Computed values

Q: What does r2SCAN+D3(BJ) give for a neutral Te vacancy (site 2 of 5) in Mg2Cd4SeTe5 in Pmm2 (24-atom cell, from the pure elements) (remark: doubtful: it includes the strain energy of another functional's geometry)?
A: The formation enthalpy is 3.35 eV.

Q: What does PBEsol give for the (001) surface plane of MgYGe in I4/mmm, no. 139 (7.6 Å film)?
A: The DOS within ~0.2 eV of E_F is 0.178 states/eV per atom.

Task: estimate the PBEsol result for a (001) surface slab of Ta4Mo (about 8 Å thick ({100} on the underlying cubic axes), with Zr for the outermost Ta).
Answer: average distance from each atom to its closest neighbor 2.832 Å, geometric thickness (center to center of the outermost atoms) 6.779 Å and nearest-neighbour separation between a substitutional atom and the host film 2.927 Å

Task: estimate the r2SCAN result for the (100) surface plane of Y2PdGe2 in P4/mbm, no. 127 (13.5 Å film).
Answer: work function 3.24 eV